DFT results

| Formula | Space group | System | Functional | Remark | Electronic DOS in a window of about ±0.4 eV centered on the Fermi energy [states/eV per atom] |
|---|---|---|---|---|---|
| Hf2ZrSe5Te | P3m1 | I substituting for Te, 1 in 4 | PBE+D3(BJ) | doubtful | 0.180 |